| Formula | Symmetry | System | Functional | Remark | Result |
|---|---|---|---|---|---|
| tetragonal Nb₂TaVGe₄Sb₄ | I4mm | - | LAK | - | average DOS within approximately ±0.4 eV of the Fermi level 0.242 states/eV per atom |
| trigonal In₃Ga₃P₂As₄ | P3m1 | +1.6% equibiaxial strain in (11-20) | r2SCAN meta-GGA | - | lattice constant a 4.142 Å; c 20.65 Å; mass per unit volume 5.017 g/cm³; mean nearest-neighbour distance 2.499 Å; minimum first-shell coordination distance d_min of Ga 2.394 Å; d_max from Ga to its first coordination shell 2.530 Å |
| monoclinic Pb₂V₃O₈ | C2/m | keeping the Pb₂Ti₃O₈ lattice | GGA-PBEsol | - | computed bandgap 0.00 eV |
| monoclinic Pb₆S₃SeTe₂ | Cm | - | HSE06 hybrid DFT | - | computed bandgap 1.13 eV |
| orthorhombic Cs₂CdTe₂ | Ibam | - | GGA-PBEsol | - | V/N 44.1 Å3/atom |
| monoclinic Ag₆AsPSe₈ | Pm | - | MS0 | doubtful: the cells may differ in a second way, such as a distortion that only some of them made, so their differences needn't come from the stated change | computed bandgap 0.50 eV |
| tetragonal ZrNiPdSi₂ | I-4m2 | - | HSE06 hybrid DFT | - | V/N 14.6 Å3/atom |
| orthorhombic Zr₂B₃ | Cmcm | +1% uniaxial deformation along [001] | r2SCAN meta-GGA | - | d_max from B to its first coordination shell 1.866 Å; mean transverse normal strain -0.148 % |